## BiZnF$_5$ in C2/c, monoclinic
HSE results
high-frequency dielectric constant ε$_∞$: 2.53
optical refractive index: 1.59
birefringence: 0.034
normal-incidence reflectivity from ε$_∞$: 0.052
high-frequency polarizability α$_∞$: 8.71 Å³ per formula unit

## Tb$_2$OSeF$_2$ in P6$_3$/m, hexagonal
r²SCAN results
high-frequency dielectric constant ε$_∞$: 4.43
ε$_{ion}$: 8.97
optical refractive index: 2.11
birefringence: 0.176
normal-incidence reflectivity from ε$_∞$: 0.127
high-frequency polarizability α$_∞$: 12.3 Å³ per formula unit